DFT results

crystal; symmetry; case; theory; fractional contribution to the kinetic energy of the mode from one nitrogen atom located 1.53 Å from the defect boron; fractional contribution to the kinetic energy of the mode from one nitrogen atom located 1.49 Å from the defect boron; fractional contribution to the kinetic energy of the mode from one nitrogen atom located 1.55 Å from the defect boron; squared amplitude of the normalized mass-weighted eigenvector on a Mg atom close to the defect
wurtzite GaN; P6_3mc; (B_Ga + Mg_Ga) complex, charge 0, C1 symmetry, local vibrational mode: the 6th highest of 9, mostly of atoms other than the defect's B, in a phonon gap; r²SCAN; 0.50; 0.19; 0.16; 0.03